First-principles data

As_S-doped HfS2 (P-3m1) at 1.04% site fraction, 3.1×10²⁰ As/cm³, bulk layered crystal, periodic array of neutral dopants, at the undoped r2SCAN+rVV10 lattice, no spin-orbit coupling by r2SCAN on r2SCAN+rVV10 geometries (remark: not checked against measurements; the valence band edge is ill-defined) => minority-spin VB edge shift (doped − undoped), lowest split level -0.087 eV, minority-spin spectral weight carried by the lowest level arising from the splitting of the valence band maximum (VBM) 47 %, ΔE on doping, 2nd-lowest split VBM level (minority spin) 0.038 eV, spectral weight of the second-lowest VBM-derived level (minority spin) 31 %, shift of the third-lowest sublevel of the split valence band maximum upon doping, minority-spin channel 0.653 eV, minority-spin spectral-weight fraction of the third-lowest VBM-derived level 14 %
indium-doped 4H-SiC (P6_3mc) with [In_Si] = 3.8×10²⁰ cm⁻³ (0.781% of that sublattice), periodic array of neutral dopants, site beside 4 C (hexagonal), at the undoped r2SCAN lattice, site symmetry 3m, no spin-orbit coupling by LAK on r2SCAN geometries (remark: not checked against measurements; another form is close in energy, and other methods may prefer it; its carriers are neither clearly free nor bound; the valence band edge is ill-defined) => ΔE on doping, lowest split VBM level (majority spin) -0.099 eV, spectral weight w of the lowest-lying sublevel of the majority-spin valence-band edge 36 %, doping-induced valence-band-edge shift ΔE_v for the second-lowest split component (majority spin) 0.094 eV, majority-spin spectral weight of the second-lowest VBM sublevel 59 %
heavily Mo-doped ZnO (P6₃mc) at a doping level of 5.9×10²⁰ cm⁻³ (1.39% of Zn replaced), periodic array of neutral dopants, at the undoped r2SCAN lattice, site symmetry 3m, no spin-orbit coupling by TASK on r2SCAN geometries (remark: not checked against measurements) => ΔE on doping, lowest split VBM level (majority spin) -0.301 eV, spectral weight w of the lowest-lying sublevel of the majority-spin valence-band edge 14 %, doping-induced valence-band-edge shift ΔE_v for the second-lowest split component (majority spin) 0.042 eV, majority-spin spectral weight of the second-lowest VBM sublevel 76 %
Si3Ge (P-4m2) with V on 2.08% of the Si sites (7.5×10²⁰ cm⁻³), ordered alloy, periodic array of neutral dopants, site beside 2 Si and 2 Ge, at the undoped r2SCAN lattice, site symmetry mm2, no spin-orbit coupling by TASK on r2SCAN geometries (remark: not checked against measurements; another form is close in energy, and other methods may prefer it) => ΔE on doping, lowest split VBM level (majority spin) -0.262 eV, spectral weight w of the lowest-lying sublevel of the majority-spin valence-band edge 78 %, doping-induced valence-band-edge shift ΔE_v for the second-lowest split component (majority spin) 1.158 eV, majority-spin spectral weight of the second-lowest VBM sublevel 10 %, ΔE of the third-lowest VBM-derived level on doping, majority spin 1.303 eV, share of spectral weight in the third-lowest sublevel of the split VBM, majority spin 9 %
Zn2SnO4 (P4122) with Ti on 12.5% of the Sn sites (1.5×10²¹ cm⁻³), periodic array of neutral dopants, at the undoped r2SCAN lattice, no spin-orbit coupling by LAK on r2SCAN geometries (remark: not checked against measurements) => doping-induced shift of the lowest VBM-derived level -0.010 eV, VBM spectral weight (lowest split component) 71 %, doping-induced shift of the second-lowest sublevel of the split valence band edge 0.057 eV, spectral weight of the second-lowest VBM-derived level 20 %
heavily H-doped ZnO (P6₃mc) at a doping level of 5.9×10²⁰ cm⁻³ (1.39% of O replaced), periodic array of neutral dopants, at the undoped r2SCAN lattice, no spin-orbit coupling by TASK on r2SCAN geometries (remark: not checked against measurements) => doping-induced shift of the lowest VBM-derived level -0.285 eV, VBM spectral weight (lowest split component) 11 %, doping-induced shift of the second-lowest sublevel of the split valence band edge 0.011 eV, spectral weight of the second-lowest VBM-derived level 83 %
cubic BN (F-43m) with C on 1.56% of the N sites (1.3×10²¹ cm⁻³), periodic array of neutral dopants, at the undoped r2SCAN lattice, site symmetry 3m, no spin-orbit coupling by DFT (r2SCAN) (remark: not checked against measurements; another form is close in energy, and other methods may prefer it) => minority-spin VB edge shift (doped − undoped), lowest split level -0.631 eV, minority-spin spectral weight carried by the lowest level arising from the splitting of the valence band maximum (VBM) 7 %, ΔE on doping, 2nd-lowest split VBM level (minority spin) -0.252 eV, spectral weight of the second-lowest VBM-derived level (minority spin) 21 %, shift of the third-lowest sublevel of the split valence band maximum upon doping, minority-spin channel 0.144 eV, minority-spin spectral-weight fraction of the third-lowest VBM-derived level 59 %
4H-SiC (P63mc) with Mn on 1.56% of the Si sites (7.6×10²⁰ cm⁻³), periodic array of neutral dopants, site beside 4 C (quasi-cubic), at the undoped r2SCAN lattice, site symmetry 3m, no spin-orbit coupling by TASK on r2SCAN geometries (remark: not checked against measurements; another form is close in energy, and other methods may prefer it) => ΔE on doping, lowest split VBM level (majority spin) -0.083 eV, spectral weight w of the lowest-lying sublevel of the majority-spin valence-band edge 86 %, doping-induced valence-band-edge shift ΔE_v for the second-lowest split component (majority spin) 1.267 eV, majority-spin spectral weight of the second-lowest VBM sublevel 10 %
4H-SiC (P63mc) doped with zinc to 1.3×10²¹ cm⁻³ (2.78% of the carbon sites), periodic array of neutral dopants, site beside 4 Si (hexagonal), at the undoped r2SCAN lattice, site symmetry 3m, no spin-orbit coupling by TASK on r2SCAN geometries (remark: not checked against measurements; another form is close in energy, and other methods may prefer it) => ΔE on doping, lowest split VBM level (majority spin) -0.156 eV, spectral weight w of the lowest-lying sublevel of the majority-spin valence-band edge 81 %, doping-induced valence-band-edge shift ΔE_v for the second-lowest split component (majority spin) 2.187 eV, majority-spin spectral weight of the second-lowest VBM sublevel 12 %
crystalline InGaZnO4 (R3m) at a substitutional Mn doping level of 1.4×10²¹/cm³ (Zn-site fraction 11.1%), crystal with Ga and Zn in separate layers, periodic array of neutral dopants, at the undoped r2SCAN lattice, no spin-orbit coupling by DFT (r2SCAN) (remark: not checked against measurements; the valence band edge is ill-defined) => ΔE on doping, lowest split VBM level (majority spin) -0.195 eV, spectral weight w of the lowest-lying sublevel of the majority-spin valence-band edge 62 %, doping-induced valence-band-edge shift ΔE_v for the second-lowest split component (majority spin) 1.252 eV, majority-spin spectral weight of the second-lowest VBM sublevel 28 %
P-4m2 phase of GaAlAs2 in which silicon substitutes for 6.25% of the arsenic atoms (1.4×10²¹ dopants per cm³), ordered alloy, periodic array of neutral dopants, at the undoped r2SCAN lattice, no spin-orbit coupling by DFT (r2SCAN) (remark: not checked against measurements) => doping-induced shift of the lowest VBM-derived level -0.672 eV, VBM spectral weight (lowest split component) 8 %, doping-induced shift of the second-lowest sublevel of the split valence band edge 0.180 eV, spectral weight of the second-lowest VBM-derived level 47 %, doping-induced shift of the third-lowest level into which the valence band edge splits 0.232 eV, SW of the third-lowest valence-band-edge sublevel 45 %
GaN (space group P63mc) doped with 1.2×10²¹ cm⁻³ Hg (2.78% of the Ga sublattice), periodic array of neutral dopants, at the undoped r2SCAN lattice, no spin-orbit coupling by DFT (r2SCAN) (remark: not checked against measurements; its carriers are neither clearly free nor bound; the valence band edge is ill-defined) => minority-spin VB edge shift (doped − undoped), lowest split level -0.147 eV, minority-spin spectral weight carried by the lowest level arising from the splitting of the valence band maximum (VBM) 62 %, ΔE on doping, 2nd-lowest split VBM level (minority spin) 0.451 eV, spectral weight of the second-lowest VBM-derived level (minority spin) 33 %
cubic SrTiO3 (Pm-3m) doped with F on 2.08% of the O sites (1.0×10²¹ cm⁻³), periodic array of neutral dopants, at the undoped r2SCAN lattice, no spin-orbit coupling by DFT (r2SCAN) (remark: not checked against measurements; forms that distort the whole host were lower) => doping-induced shift of the lowest VBM-derived level -0.228 eV, VBM spectral weight (lowest split component) 15 %, doping-induced shift of the second-lowest sublevel of the split valence band edge -0.054 eV, spectral weight of the second-lowest VBM-derived level 49 %, doping-induced shift of the third-lowest level into which the valence band edge splits 0.010 eV, SW of the third-lowest valence-band-edge sublevel 33 %
BAs (F-43m) with a substitutional magnesium concentration of 2.3×10²¹ cm⁻³ (6.25% of the boron sublattice), periodic array of neutral dopants, at the undoped r2SCAN lattice, no spin-orbit coupling by TASK on r2SCAN geometries (remark: not checked against measurements) => doping-induced shift of the lowest VBM-derived level -1.362 eV, VBM spectral weight (lowest split component) 16 %, doping-induced shift of the second-lowest sublevel of the split valence band edge 0.404 eV, spectral weight of the second-lowest VBM-derived level 79 %
2H-WSe2 (P63/mmc) with a substitutional Si_Se density of 6.7×10²⁰ cm⁻³ (2.08% of the Se sublattice), bulk layered crystal, periodic array of neutral dopants, at the undoped r2SCAN+rVV10 lattice, no spin-orbit coupling by r2SCAN on r2SCAN+rVV10 geometries (remark: not checked against measurements) => doping-induced shift of the lowest VBM-derived level -0.070 eV, VBM spectral weight (lowest split component) 87 %, doping-induced shift of the second-lowest sublevel of the split valence band edge 0.783 eV, spectral weight of the second-lowest VBM-derived level 12 %
diamond (Fd-3m) with Al on 0.781% of the C sites (1.4×10²¹ cm⁻³), periodic array of neutral dopants, at the undoped r2SCAN lattice, no spin-orbit coupling by HSE06 on r2SCAN geometries (remark: not checked against measurements; its carriers are neither clearly free nor bound; the valence band edge is ill-defined) => minority-spin VB edge shift (doped − undoped), lowest split level -0.463 eV, minority-spin spectral weight carried by the lowest level arising from the splitting of the valence band maximum (VBM) 52 %, ΔE on doping, 2nd-lowest split VBM level (minority spin) 0.746 eV, spectral weight of the second-lowest VBM-derived level (minority spin) 46 %
AlP (F-43m) with a substitutional magnesium concentration of 1.5×10²¹ cm⁻³ (6.25% of the aluminum sublattice), periodic array of neutral dopants, at the undoped r2SCAN lattice, no spin-orbit coupling by TASK on r2SCAN geometries (remark: not checked against measurements) => doping-induced shift of the lowest VBM-derived level -0.540 eV, VBM spectral weight (lowest split component) 8 %, doping-induced shift of the second-lowest sublevel of the split valence band edge 0.122 eV, spectral weight of the second-lowest VBM-derived level 90 %